Calculated properties

r2SCAN+D3(BJ)-ATM run on MgY₂F₈ (space group #12), +3% axial strain in the [010] direction finished: lowest optical phonon at the zone centre (negative if imaginary) = 116.4 cm⁻¹, mean electronic relative permittivity = 2.251, long-wavelength refractive index (mean over directions) = 1.500
HSE run on MoAl₂ (space group #65) finished: calculated band gap = 0.00 eV [observed: MoAl2 (phase not stated): band gap = 0 eV (metallic, no gap)]
GGA-PBEsol run on LiCd₂GaTe₄ (space group #121) (remark: without LO-TO splitting) finished: highest zone-center phonon frequency = 309 cm⁻¹
SG4 run on Cu₂PtIn (space group #139) finished: formation energy = -0.19 eV per atom
WC run on NaRhCl₆ (space group #148) finished: formation energy = -0.86 eV per atom
r²SCAN run on K₂SrCd₂S₄ (space group #12) finished: density = 3.460 g/cm³, mean distance to the nearest neighbour = 2.745 Å, lattice constant a = 16.09 Å, lattice constant b = 4.220 Å, lattice constant c = 7.840 Å, β of the conventional cell = 110.7 °
r²SCAN run on Cs2MoOF5 (space group I4mm), -1.2% biaxial strain in the (001) plane (remark: without LO-TO splitting) finished: highest zone-center phonon frequency = 953 cm⁻¹
HISS run on WNbMo₄ (space group #164) (remark: without LO-TO splitting) finished: highest zone-center phonon frequency = 266 cm⁻¹